{"formula": "1T-chromium ditelluride", "xc": "HSE06", "largest spin moment on one atom [μB]": 3.198}
{"formula": "K3NaFeCl6", "sg": "R-3c", "xc": "r²SCAN", "largest spin moment on one atom [μB]": 3.625}
{"formula": "Sr2SnO4", "sg": "No. 64", "case": "Re substitutional on Sn, substituted fraction x = 1/4", "xc": "HSE06", "remark": "doubtful: two programs disagree under PBEsol", "largest spin moment on one atom [μB]": 1.720}
{"formula": "LiCoSO4F", "sg": "P-1", "xc": "EV93", "largest spin moment on one atom [μB]": 2.706}